Calculated properties

Q: What does r2SCAN give for a neutral As vacancy (site 5 of 7) in In3Al4As7 (space group Cm) (42-atom cell) (remark: doubtful: the moment doesn't fit the electron count, so bands are partly filled on this k-mesh)?
A: The total spin moment per cell is 0.875 Bohr magnetons and the largest local spin magnetic moment μ_spin is 0.097 Bohr magnetons.

Task: estimate the r2SCAN+D3(BJ) result for phosphorus substituting for oxygen (P_O) (site 1 of 4) in potassium pentavanadate (space group #157) (1 out of 28).
Answer: total spin moment per cell 1 Bohr magnetons and largest local spin magnetic moment μ_spin 0.485 Bohr magnetons

Task: estimate the optB86b-vdW result for S substituting for F (site 3 of 3) in Ge2SnF8 (space group C2/m) (1 in 24).
Answer: total spin moment per cell 1 Bohr magnetons and largest local spin magnetic moment μ_spin 0.292 Bohr magnetons

Q: What does CAM-B3LYP give for iron substituting for sulfur (FeS) (site 1 of 3) in zirconium trisulfide (space group #11) (dopant: Fe, 2.78%)?
A: The total spin moment per cell is 2 Bohr magnetons and the largest local spin magnetic moment μ_spin is 2.719 Bohr magnetons.

Task: estimate the r2SCAN0 result for zirconium substituting for gadolinium (ZrGd) in M-type gadolinium tantalate (1 out of 4) (remark: doubtful).
Answer: total spin moment per cell 20.25 Bohr magnetons and largest local spin magnetic moment μ_spin 6.804 Bohr magnetons

Q: What does r2SCAN give for a neutral Br vacancy (site 2 of 3) in Na3VBr6 (space group C2) (30-atom cell)?
A: The total spin moment per cell is 7 Bohr magnetons and the largest local spin magnetic moment μ_spin is 2.310 Bohr magnetons.

Task: estimate the r2SCAN result for the neutral arsenic vacancy (VAs) (site 3 of 5) in Ga₂Al₆As₅Sb₃ (space group #8) (simulation box of 32 atoms) (remark: doubtful).
Answer: total spin moment per cell 0.333 Bohr magnetons and largest local spin magnetic moment μ_spin 0.062 Bohr magnetons

Q: What does SCAN+rVV10 give for the neutral magnesium vacancy (VMg) (site 2 of 2) in Mg₂Cd₃ZnSe₆ (space group #8) (simulation box of 36 atoms) (remark: doubtful: the moment doesn't fit the electron count, so bands are partly filled on this k-mesh)?
A: The total spin moment per cell is 1.734 Bohr magnetons and the largest local spin magnetic moment μ_spin is 0.206 Bohr magnetons.

Q: What does PBEsol give for iron substituting for vanadium (Fe_V) (10-fold site) in SrV₃O₇ (space group #59) (dopant: Fe, 16.7%) (remark: doubtful: the moment doesn't fit the electron count, so bands are partly filled on this k-mesh)?
A: The total spin moment per cell is 7.5 Bohr magnetons and the largest local spin magnetic moment μ_spin is 3.323 Bohr magnetons.

Task: estimate the PBEsol result for boron substituting for silicon (BSi) in β-yttrium disilicate (1 out of 6).
Answer: total spin moment per cell 1 Bohr magnetons and largest local spin magnetic moment μ_spin 0.381 Bohr magnetons

Task: estimate the TASK result for chromium substituting for gallium (CrGa) in alpha-gallium oxide (space group #167) (1 out of 16).
Answer: total spin moment per cell 3 Bohr magnetons and largest local spin magnetic moment μ_spin 3.051 Bohr magnetons

Task: estimate the r2SCAN result for lutetium substituting for hafnium (LuHf) in Mg₂HfSnO₆ (space group #146) (1 out of 4).
Answer: total spin moment per cell 1 Bohr magnetons and largest local spin magnetic moment μ_spin 0.103 Bohr magnetons